Calculated properties

Within PET-OMAD-S (machine-learned potential), the (10-11) surface of Mg2ScPd2 (P-3m1) (12.7 Å film) is found to have a surface energy γ of 1.08 J/m^2.
trigonal Mg$_{3}$Y$_{3}$Au$_{2}$Cu (P31m, no. 157) was studied in GGA-PBEsol, where its average DOS within approximately ±0.4 eV of the Fermi level equals 0.777 states/eV per atom.
Within HSE, monoclinic Au$_{4}$Ag$_{3}$CdIn (Cm, no. 8) is found to have a calculated band-gap energy of 0.00 eV.
Within B3LYP, a Si-on-Sn substitution (SiSn) in stannite Cu$_{2}$ZnSnS$_{4}$ (1 out of 4) is found to have a calculated widest DOS gap near the Fermi level E$_{F}$ of 1.611 eV and a calculated energy of the lowest unoccupied state relative to the highest occupied state of 1.611 eV.
Within r²SCAN, a Hf-on-Ti substitution (HfTi) in tetragonal Ti$_{2}$InGa (P4/mmm, no. 123) (1 out of 16) is found to have a cell length a of 2.905 Å, a lattice constant c of 8.220 Å, a mean dopant–neighbour distance over the 12 closest atoms of 2.944 Å and a per-atom volume change ΔV/V$_{0}$ of 0.968 %.
Within PBEsol+D3(BJ), a neutral Al-on-Se antisite (site 1 of 4) in GaAl4Se7 (Pmn21) (24-atom cell, from the pure elements) (remark: doubtful: it includes the strain energy of another functional's geometry) is found to have a defect formation enthalpy ΔH$_{f}$ of 1.57 eV.
A neutral Fe-on-Ta antisite defect (FeTa) in hexagonal TaFeB$_{4}$ (P6/mmm, no. 191) (cell size N$_{atoms}$ = 24) was studied in GGA-PBEsol, where its avg. 1NN radial relaxation around the defect (+ outward, − inward) equals -0.025 Å and its maximum host-atom displacement equals 0.025 Å.
Within r2SCAN+D3(BJ)-ATM, the (100) surface plane of tetragonal CaYSe$_{2}$F (P4/nmm, no. 129) (7.9 Å slab) is found to have an electron affinity of 3.77 eV.
Within HSE, an Ag-on-Ni substitution (AgNi) in rhombohedral SrNiAl$_{2}$ (R3m, no. 160) (with 12.5% silver) is found to have an average DOS within approximately ±0.4 eV of the Fermi level of 0.455 states/eV per atom.
Within r²SCAN, Li2CaAg2P2 (R-3m) is found to have a cell volume per atom of 17.5 Å^3/atom.
Ti4VN4 (I4/m) was studied in GGA-PBEsol, where its lowest optical phonon frequency at Γ (imaginary shown as negative) equals 242.9 1/cm.
Within GGA-PBEsol, monoclinic Hf$_{3}$NbN$_{4}$ (C2/c, no. 15) is found to have a formation energy from the elements of -1.81 eV atom⁻¹.
Within r2SCAN+D3(BJ), trigonal SbSeBr (P3m1, no. 156) is found to have a Hill-averaged shear modulus G$_{H}$ of 13.17 GPa, a VRH Young's modulus of 33.44 GPa, a stiffness matrix element C11 of 62.74 GPa, a stiffness matrix element C12 of 21.23 GPa, a stiffness matrix element C13 of 11.09 GPa and a stiffness matrix element C33 of 27.13 GPa.
The (001) surface plane of orthorhombic Ca$_{2}$Ni (Cmcm, no. 63) (9.9 Å slab) was studied in HISS (remark: doubtful: it includes the strain energy of another functional's geometry), where its surface energy γ equals 0.60 J/m^2.
A Ga-on-Sn substitution (GaSn) in tetragonal Ag$_{6}$SnSb (P4/mmm, no. 123) (1 out of 4) was studied in r²SCAN (remark: doubtful), where its energy of substitution equals 0.04 eV.
Within HSE, an Au-on-Pd substitution (AuPd) (11-fold site) in orthorhombic BaPd$_{4}$B (Pnma, no. 62) (1 out of 16) is found to have an energy of substitution of 0.33 eV.
An I-on-Te substitution (ITe) (next to 3 In) in trigonal In$_{5}$Ga$_{3}$Te$_{2}$Se$_{6}$ (P3m1, no. 156) (1 out of 6) was studied in HSE06+D3(BJ), where its calculated widest DOS gap near the Fermi level E$_{F}$ equals 0.783 eV and its calculated energy of the lowest unoccupied state relative to the highest occupied state equals 0.000 eV.
The (110) surface plane of tetragonal RbAuC$_{2}$ (P4/mmm, no. 123) (15.8 Å slab) was studied in optB88-vdW (remark: doubtful: it includes the strain energy of another functional's geometry), where its surface energy γ equals 0.24 J/m^2.
SrSeV2O8 (C2/m) was studied in GGA-PBEsol, where its cell volume per atom equals 14.5 Å^3/atom.
The (100) surface plane of tetragonal Cs$_{2}$PbCl$_{2}$Br$_{2}$ (I4/mmm, no. 139) (5.6 Å slab) was studied in GGA-PBEsol, where its electron affinity equals 2.12 eV.
Within PET-OMat-S (machine-learned potential), P substituting for N (site 3 of 7) in ScGa3Al3N7 (Cm) (1 in 21) is found to have an energy of substitution of 2.89 eV.
The (010) surface plane of orthorhombic Ta$_{5}$Pt (Cmmm, no. 65) (13.5 Å slab) was studied in GGA-PBEsol, where its WF equals 4.72 eV.
The (010) surface plane of orthorhombic CoAsS (Pmn2$_{1}$, no. 31) (4.5 Å slab) was studied in r2SCAN+SOC (remark: doubtful), where its WF equals 4.73 eV.
orthorhombic Al$_{2}$PSb (Pmn2$_{1}$, no. 31) was studied in PET-OMAD-S (machine-learned potential), where its elastic Debye temperature θ$_{D}$ equals 344.3 K.
Within HSE, Se substituting for Te in NaAu3TiTe4 (P-43m) (12.5% Se) is found to have a cell length a of 6.454 Å, a mean dopant–neighbour distance over the 5 closest atoms of 2.653 Å and a per-atom volume change ΔV/V$_{0}$ of -2.169 %.
The (001) surface plane of tetragonal Ti$_{6}$CN$_{2}$ (P4$_{2}$/mnm, no. 136) (18.2 Å slab) was studied in GGA-PBEsol, where its WF equals 3.11 eV.
Within GGA-PBEsol, the (110) surface of Nb2WMo (P4/mmm) (9.0 Å film) is found to have a surface energy γ of 2.92 J/m^2.
Within r²SCAN, a Ge-on-Ga substitution (GeGa) in tetragonal Ga$_{2}$SSe$_{2}$ (I4$_{1}$md, no. 109) (1 out of 12) is found to have a cell length a of 7.042 Å, a lattice constant c of 11.23 Å, a mean dopant–neighbour distance over the 4 closest atoms of 2.500 Å and a per-atom volume change ΔV/V$_{0}$ of 0.594 %.
A (110)-oriented slab of TiMnRhGe (thickness of about 13 Å, with substitution of the outermost Ge by Si) was studied in GGA-PBEsol, where its WF equals 4.53 eV.
Within r²SCAN, the (110) surface plane of cubic V$_{2}$CrMn (Fm$\bar{3}$m, no. 225) (6.1 Å slab) is found to have an average DOS within approximately ±0.2 eV of the Fermi level of 1.241 states/eV per atom.
Within DFT-LDA, a neutral Cs-on-Rb antisite (site 2 of 2) in CsRb2YI6 (R3) (30-atom cell, from the pure elements) (remark: doubtful: it includes the strain energy of another functional's geometry) is found to have a defect formation enthalpy ΔH$_{f}$ of -0.21 eV.
Within HISS, the (10$\bar{1}$0) surface plane of hexagonal HfN (P6$_{3}$/mmc, no. 194) (8.1 Å slab) is found to have a calculated band-gap energy of 0.00 eV. As measured, bulk HfN (Fm-3m) has a band gap of 0 eV (a metal, no gap).